Simulation summary

isotropic Eliashberg theory in PBEsol predicts that tetragonal YTe2 (P4/nmm) has an isotropic Migdal–Eliashberg critical temperature of 0.4 K.

isotropic Eliashberg theory in PBEsol gives NaPb6Sn (P4/mmm) an isotropic Migdal–Eliashberg critical temperature of 3.4 K.

isotropic Eliashberg theory in PBEsol gives tetragonal MgTlIn2 (P4/mmm) an isotropic Migdal–Eliashberg critical temperature of 1.9 K.

isotropic Eliashberg theory in PBEsol gives rhombohedral Li2BaAg2Bi2 (R-3m) an isotropic Migdal–Eliashberg critical temperature of 0.0 K.

isotropic Eliashberg theory in PBEsol gives Ti2RuRh (Fm-3m) an isotropic Migdal–Eliashberg critical temperature of 5.1 K.

isotropic Eliashberg theory in r2SCAN gives orthorhombic Th2Tc3Ga (Cmcm) an isotropic Migdal–Eliashberg critical temperature of 6.3 K.

isotropic Eliashberg theory in r2SCAN gives Nb4CuBe (P4/mcc) an isotropic Migdal–Eliashberg critical temperature of 2.3 K.

isotropic Eliashberg theory in PBEsol gives tetragonal RhHg2 (P4/mmm) an isotropic Migdal–Eliashberg critical temperature of 0.0 K.

isotropic Eliashberg theory in PBEsol predicts that hexagonal BaCu2Ga (P63/mmc) has an isotropic Migdal–Eliashberg critical temperature of 1.5 K.

isotropic Eliashberg theory in PBEsol gives CaPdBN (P4/nmm) an isotropic Migdal–Eliashberg critical temperature of 0.2 K.

isotropic Eliashberg theory in PBEsol gives orthorhombic ScBeZn (Imma) an isotropic Migdal–Eliashberg critical temperature of 1.8 K.

isotropic Eliashberg theory in PBEsol gives tetragonal RaBaSb (I4/mmm) an isotropic Migdal–Eliashberg critical temperature of 1.0 K.

isotropic Eliashberg theory in PBEsol gives NiAs-type titanium monoarsenide an isotropic Migdal–Eliashberg critical temperature of 0.0 K.

isotropic Eliashberg theory in PBEsol predicts that cubic SrYIr4 (F-43m) has an isotropic Migdal–Eliashberg critical temperature of 11.8 K.

isotropic Eliashberg theory in PBEsol predicts that cubic MgNiAs (F-43m) has an isotropic Migdal–Eliashberg critical temperature of 0.5 K.

isotropic Eliashberg theory in PBEsol predicts that Ca2Rh3Sb (R-3m) has an isotropic Migdal–Eliashberg critical temperature of 0.2 K.